Simulation summary

When a C atom (in C12H16HfN; bonded to 3 H and C; one of 2 alike) of the adsorbed product of the step O-Hf(MeCp)2(OMe)* + NH3 → O-Hf(MeCp)2(NH2)* + MeOH (earlier: Hf(MeCp)2Me(OMe) binds at O-H and loses Me as CH4) on α-cristobalite SiO2(101) with 4.9 single silanols per nm² (coverage 0.61 per nm²) is calculated with r2SCAN ΔSCF on r2SCAN+rVV10 geometries (remark: not checked against measurements; the product may have lower forms), the core-level C 1s binding-energy shift (relative to C bonded to 3 H and C in gaseous Hf(MeCp)2Me(OMe)) is 0.35 eV, the initial-state part of the C 1s shift (relative to C bonded to 3 H and C in gaseous Hf(MeCp)2Me(OMe)) is 0.85 eV and the final-state (screening) part of the C 1s shift (relative to C bonded to 3 H and C in gaseous Hf(MeCp)2Me(OMe)) is -0.50 eV.
When the reaction Si-H + HCl → Si-Cl + H2 of one molecule with one Si-H bond in hydrogenated amorphous SiCN with 39 atomic percent hydrogen (simulated as Si36N22C28H54) (one representative scissile bond of 1.49 Å, first coordination shells: 2 H and 2 C around the attacked Si, 1 Si around the leaving H) is calculated with r2SCAN on r2SCAN+rVV10 geometries (remark: barely checked against measurements; the glass is a bond-switching model; probably about 0.2 eV too low, to judge by coupled cluster on molecules), the reaction barrier measured from the free molecule and the empty glass is 1.15 eV and the ETS − E(lowest state of the molecule beside the bond) is 1.50 eV.
When the gas-phase electron-impact ion-pair formation GeH2F + e⁻ → GeH2⁺ (weakly bound complex) + F⁻ + e⁻ is calculated with r2SCAN-D4//ωB97X-D3(BJ) (remark: not checked against measurements), the Eth (thermochemical, 0 K) is 10.03 eV.
When In3Ir (P4_2/mnm) (r2SCAN-relaxed structure) is calculated with DFT-HSE06, the Sharvin conductance per unit area through the (001) plane is 0.164 ×10¹⁵ S/m², the Sharvin conductance per unit area through the (100) plane is 0.146 ×10¹⁵ S/m², the Sharvin conductance per unit area through the (110) plane is 0.140 ×10¹⁵ S/m², the Sharvin conductance per unit area through the (101) plane is 0.149 ×10¹⁵ S/m² and the Sharvin conductance per unit area through the (111) plane is 0.149 ×10¹⁵ S/m².